According to DFT (r2SCAN), Sr₅SiO₄Br₆ (space group C2/c, #15) has an avg. Bader vol. (Sr) of 18.7 Å^3, an avg. Bader vol. (Si) of 2.9 Å^3, an avg. Bader vol. (O) of 17.1 Å^3 and an avg. Bader vol. (Br) of 36.7 Å^3.

According to r2SCAN+U, Bi₂Co₂O₇ (space group Fd-3m, #227) has an avg. Bader vol. (Bi) of 15.1 Å^3, an avg. Bader vol. (Co) of 7.4 Å^3 and an avg. Bader vol. (O) of 11.2 Å^3.

According to DFT (r2SCAN), WMoCo (space group Fddd, #70) has an avg. Bader vol. (W) of 15.6 Å^3, an avg. Bader vol. (Mo) of 14.4 Å^3 and an avg. Bader vol. (Co) of 11.7 Å^3.

At the DFT (r2SCAN) level, ZrPd₂Cu (space group Pmmn, #59) shows an avg. Bader vol. (Zr) of 12.8 Å^3, an avg. Bader vol. (Pd) of 18.0 Å^3 and an avg. Bader vol. (Cu) of 13.4 Å^3.

At the DFT (r2SCAN) level, SrCa₄InAl₅ (space group P-6m2, #187) shows an avg. Bader vol. (Sr) of 21.5 Å^3, an avg. Bader vol. (Ca) of 16.8 Å^3, an avg. Bader vol. (In) of 58.0 Å^3 and an avg. Bader vol. (Al) of 28.7 Å^3.

At the DFT (r2SCAN) level, UPt₂Si₂ (space group P4/nmm, #129) shows an avg. Bader vol. (U) of 20.1 Å^3, an avg. Bader vol. (Pt) of 22.4 Å^3 and an avg. Bader vol. (Si) of 11.3 Å^3.

According to DFT (r2SCAN), LaPt₂Zn₅ (space group Immm, #71) has an avg. Bader vol. (La) of 21.9 Å^3, an avg. Bader vol. (Pt) of 23.7 Å^3 and an avg. Bader vol. (Zn) of 15.0 Å^3.

At the DFT (r2SCAN) level, Ca2AlRuO6 (space group C2/m) shows an avg. Bader vol. (Ca) of 11.2 Å^3, an avg. Bader vol. (Al) of 3.1 Å^3, an avg. Bader vol. (Ru) of 9.5 Å^3 and an avg. Bader vol. (O) of 12.0 Å^3.

According to DFT (r2SCAN), Ni₅Ga₂Sb (space group I4/mmm, #139) has an avg. Bader vol. (Ni) of 11.6 Å^3, an avg. Bader vol. (Ga) of 11.7 Å^3 and an avg. Bader vol. (Sb) of 16.9 Å^3.

According to DFT (r2SCAN), SrPt₂GaSi (space group P4/nmm, #129) has an avg. Bader vol. (Sr) of 17.3 Å^3, an avg. Bader vol. (Pt) of 25.0 Å^3, an avg. Bader vol. (Ga) of 15.1 Å^3 and an avg. Bader vol. (Si) of 12.7 Å^3.

According to DFT (r2SCAN), PdCrPaO₆ (space group P-31c, #163) has an avg. Bader vol. (Pd) of 11.2 Å^3, an avg. Bader vol. (Cr) of 7.8 Å^3, an avg. Bader vol. (Pa) of 15.2 Å^3 and an avg. Bader vol. (O) of 11.6 Å^3.

At the r2SCAN+rVV10 level, Ca₆As₂PS (space group P2₁/c, #14) shows an avg. Bader vol. (Ca) of 15.9 Å^3, an avg. Bader vol. (As) of 49.9 Å^3, an avg. Bader vol. (P) of 41.4 Å^3 and an avg. Bader vol. (S) of 35.8 Å^3.